Calculated properties

Crystal  Space group  Case  Functional  Remark  Result
Ag3SbS4  Pmn21  interstitial Li  r2SCAN, against HSE06's band edges  -  defect's donor level, below the conduction-band bottom 0.11 eV; defect's acceptor level, above the valence-band top 1.08 eV; defect's deepest level, from the nearer band edge 0.11 eV
vacancy-ordered double perovskite Rb$_2$SnBr$_6$  Fm-3m, #225  -  DFT (r2SCAN)  -  calculated band gap 1.69 eV
TaVC  P3m1  -  DFT (r2SCAN)  -  volume 12.4 Å³ per atom
CsCl-type MnNi  -  F interstitial  DFT (r2SCAN)  -  volume that one added F atom takes up 14.5 Å³; change of the cell's net moment with one F atom added -0.50 μB
intermetallic LaSnBi  Cmcm, #63  (021) surface  DFT (r2SCAN)  on (021), next to La and Sn  barrier to splitting gaseous H2 in r2SCAN 0.304 eV; barrier to splitting adsorbed H2 in r2SCAN 0.46 eV; transition-state energy for splitting H2 in r2SCAN 0.30 eV; energy of H2's fragments side by side in r2SCAN -0.19 eV
CuPt-ordered In$_{0.5}$Ga$_{0.5}$P  R3m, #160  -  r2SCAN+rVV10  -  density 4.50 g/cm³; energy above competing phases 41 meV/atom; cohesive energy 3.59 eV/atom
GeAs$_4$Se$_8$  F-43m, #216  -  r2SCAN+rVV10  -  energy of the cheapest swap of two unlike atoms 0.86 eV
platinum tin antimonide (Pt$_3$Sn$_2$Sb$_4$)  Pm, #6  -  DFT (r2SCAN)  -  formation energy -0.50 eV per atom